Calculated properties

At the PBEsol level, the (100) surface plane of Ni2InBi (space group Pmn21) (film thickness 6.0 Å) shows a workfunction of 4.46 eV.
At the PBE level, a 2D sheet of C (carbon) shows a workfunction of 4.22 eV.
According to r2SCAN+rVV10, a Se atom occupying an As lattice site (Se(As)) in a sheet of In2AsBi (25% Se-doped) (remark: doubtful) has a workfunction of 4.25 eV.
According to LDA, the (100) surface plane of CoMnAs2 (space group Pmn21) (film thickness 6.9 Å) has a workfunction of 4.80 eV.
According to LDA, an Al atom occupying a Ge lattice site (Al(Ge)) (site 2 of 2) in a sheet of GeAsSe (substitution level 1/8) has a workfunction of 5.80 eV.
According to PBEsol, the (110) surface of FeCo2Pt (space group Pmmm) (8.4 Å film) has a workfunction of 5.21 eV.
According to PBE, the (11-20) surface of MoPH (space group P-6m2) (4.5 Å film) has a workfunction of 4.44 eV.
At the PBEsol level, the (001) surface plane of PdSeS (space group P21/c) (film thickness 11.3 Å) shows a workfunction of 5.09 eV.
At the PBEsol level, the (11-20) surface plane of hexagonal tungsten disilicide (film thickness 3.1 Å) shows a workfunction of 4.67 eV. As measured, WSi2 (I4/mmm) has a work function of 4.62 eV.
At the WC level, the (111) surface plane of NiSi2 (nickel disilicide) (space group Fm-3m) (film thickness 18.7 Å) shows a workfunction of 4.56 eV. In the lab, NiSi2 (Fm-3m) shows a work function of 5.03 eV.
According to PBE, the (100) surface plane of InBi (indium bismuthide) (space group P4/nmm) (film thickness 7.4 Å) has a workfunction of 3.99 eV.
At the PBE level, the (11-20) surface plane of HfNbCN (space group R3m) (film thickness 8.0 Å) shows a workfunction of 3.43 eV.